monoclinic hafnium zirconium titanium silicide HfZrTi2Si4 (Pm, no. 6) by PET-OMAD-S (machine-learned potential) → formation energy -0.88 eV per atom
monoclinic hafnium tin oxide HfSn3O8 (Pm, no. 6), under uniaxial strain of +1.6% in the [100] direction by DFT (PBE) → volume 19.0 Å3/atom
TiSSe, 2D slab, using the SnSSe cell parameters by DFT (PBEsol) → ionization potential 5.98 eV
orthorhombic Fe-Ni compound Fe5Ni (Cmmm, no. 65) by optB88-vdW → DOS near E_F (about ±0.2 eV) 0.954 states/eV per atom, spin polarization around the Fermi energy -51.40 %, highest spin magnetic moment among all atomic sites 2.578 μB
hexagonal vanadium tantalum nitride VTa2N3 (P-6m2, no. 187) by DFT (PBE) → volume 10.3 Å3/atom
body-centered tetragonal ZnO, [001] axis strained by +2%, remaining dimensions unchanged by DFT (PBE) → mean nearest-neighbour (NN) spacing 1.988 angstrom, minimum first-shell coordination distance d_min of Zn 1.988 angstrom, d_max from Zn to its first coordination shell 2.055 angstrom
cubic Sr-Rh compound SrRh2 (Fd-3m, no. 227) by revPBE → volume 20.0 Å3/atom
hexagonal Ru-Al-Cu compound RuAl5Cu (P-6m2, no. 187) by DFT (PBEsol) → DOS near E_F (about ±0.4 eV) 0.446 states/eV per atom